In3Sn (Pm-3m) by rSCAN -> mean magnitude of the group velocity on the Fermi surface 10.08 10⁵ m/s
ScInGaAl (Pmmm) by AM05 (remark: doubtful) -> mean magnitude of the group velocity on the Fermi surface 5.978 10⁵ m/s
HfAu (P4/nmm), on the lattice of TaAu by WC (remark: doubtful) -> mean magnitude of the group velocity on the Fermi surface 3.894 10⁵ m/s
LuLaC2 (R-3m) by GGA-PBEsol (remark: doubtful) -> mean magnitude of the group velocity on the Fermi surface 2.827 10⁵ m/s
L10 NiFe (P4/mmm) by LAK (remark: doubtful) -> mean magnitude of the group velocity on the Fermi surface 4.424 10⁵ m/s
HfGe (Cmcm) by LDA (remark: doubtful) -> mean magnitude of the group velocity on the Fermi surface 4.237 10⁵ m/s
ScInCdAl (Pmmm) by revTPSS (remark: doubtful) -> mean magnitude of the group velocity on the Fermi surface 7.440 10⁵ m/s
BaNi3 (R-3m) by HSE -> mean magnitude of the group velocity on the Fermi surface 4.573 10⁵ m/s